Computed values

Hg<sub>2</sub>Mg<sub>6</sub>S<sub>7</sub>Se (P3m1, #156)
functional: r2SCAN
density: 3.696 g/cm³
mean distance to the nearest neighbour: 2.469 Å
lattice constant a: 4.091 Å
lattice constant c: 26.36 Å
mean distance from the Mg site to its 4 nearest neighbours: 2.472 Å

Cs2YbBrCl3 (Cmcm)
functional: HSE06
density: 4.036 g/cm³
mean distance to the nearest neighbour: 2.972 Å
lattice constant a: 7.601 Å
lattice constant b: 17.80 Å
lattice constant c: 7.601 Å

BiSbO4 (I41/amd)
functional: r2SCAN
density: 6.889 g/cm³
mean distance to the nearest neighbour: 1.968 Å
lattice constant a: 7.438 Å
lattice constant c: 6.879 Å
mean distance from the Sb site to its 4 nearest neighbours: 1.886 Å

Rh<sub>3</sub>Pd<sub>5</sub> (I-4m2, #119)
functional: r2SCAN
density: 12.03 g/cm³
mean distance to the nearest neighbour: 2.720 Å
lattice constant a: 3.868 Å
lattice constant c: 15.51 Å
mean distance from the Pd site to its 12 nearest neighbours: 2.741 Å

NiCuO<sub>6</sub> (R-3, #148)
functional: r2SCAN
density: 5.174 g/cm³
mean distance to the nearest neighbour: 1.831 Å
lattice constant a: 4.557 Å
lattice constant c: 11.68 Å
mean distance from the O site to its 2 nearest neighbours: 1.850 Å

MgZnMo<sub>2</sub>As<sub>4</sub> (P-3m1, #164)
functional: r2SCAN
density: 6.797 g/cm³
mean distance to the nearest neighbour: 2.593 Å
lattice constant a: 3.578 Å
lattice constant c: 12.80 Å
mean distance from the As site to its 6 nearest neighbours: 2.615 Å

Cu<sub>4</sub>ZnPb (P-1, #2)
functional: r2SCAN
density: 9.828 g/cm³
mean distance to the nearest neighbour: 2.549 Å
lattice constant a: 3.434 Å
lattice constant b: 4.564 Å
lattice constant c: 6.480 Å
mean distance from the Pb site to its 12 nearest neighbours: 2.944 Å

SnGe<sub>5</sub>S<sub>6</sub> (P2/m, #10)
functional: r2SCAN
density: 4.571 g/cm³
mean distance to the nearest neighbour: 2.671 Å
lattice constant a: 6.710 Å
lattice constant b: 3.860 Å
lattice constant c: 9.457 Å
β of the conventional cell: 90.15 °

LuIrAl (P-62m)
functional: PBEsol
density: 12.13 g/cm³
mean distance to the nearest neighbour: 2.691 Å
lattice constant a: 6.911 Å
lattice constant c: 3.915 Å
mean distance from the Lu site to its 15 nearest neighbours: 3.168 Å

CoIrAgCu (Pmm2)
functional: r2SCAN
density: 12.71 g/cm³
mean distance to the nearest neighbour: 2.577 Å
lattice constant a: 2.669 Å
lattice constant b: 4.588 Å
lattice constant c: 4.508 Å
mean distance from the Ir site to its 12 nearest neighbours: 2.698 Å

zinc telluride (P6<sub>3</sub>mc, #186), initial structure: P63mc, variant 2
functional: r2SCAN
density: 5.612 g/cm³
mean distance to the nearest neighbour: 2.644 Å
lattice constant a: 4.315 Å
lattice constant c: 14.16 Å
shortest distance from Zn to another atom: 2.642 Å
measured: ZnTe (zincblende, F-43m): density 5.65 g/cm³ (300 K)

CoIr<sub>3</sub> (Pm-3m, #221), biaxially strained by -2.4% in the (001) plane
functional: r2SCAN
density: 20.29 g/cm³
mean distance to the nearest neighbour: 2.600 Å
shortest distance from Ir to its first shell of neighbours: 2.600 Å
longest distance from Ir to its first shell of neighbours: 2.661 Å
strain normal to the (001) plane: 2.126 %